DFT results

r2SCAN on r2SCAN+rVV10 geometries run on a free-standing (011) film of 6 cation layers cut from polar orthorhombic (Pca21) ZrO2, polar axis c, with 1 × (OH⁻ added on the positive face and H⁺ added on the negative face) per 38 Å² cell (remark: not checked against measurements; the bare film is only metastable) finished: energy change from the bare film (per pair of charges put on the faces, taking up H2O, negative if favorable) = -2.992 eV
PBEsol on r2SCAN+rVV10 geometries run on vacuum-separated Hf0.5Zr0.5O2 (011) slab containing 8 cation planes and constructed from the non-centrosymmetric orthorhombic structure (space group Pca2_1), polar axis c, Hf and Zr in alternate planes, with 1 × (O added as a peroxide) on each face per 37 Å² cell, faces named by its polarization as cut (remark: not checked against measurements; the film left that phase as it relaxed, and what it became depends on the search; the bare film is only metastable) finished: energy change from the bare film (per O added as a peroxide, taking up O2, negative if favorable) = -0.889 eV
r2SCAN on r2SCAN+rVV10 geometries run on a free-standing (011) film of 8 cation layers cut from polar orthorhombic (Pca21) HfO2, polar axis c, with 1 × (O²⁻ added on the positive face and O²⁻ taken off on the negative face) per 37 Å² cell (remark: not checked against measurements; includes the effect of the field from its faces' net charge; the bare film is only metastable; it may have no barrier to the lower form; only metastable) finished: energy change from the bare film (per pair of charges put on the faces, negative if favorable) = 0.095 eV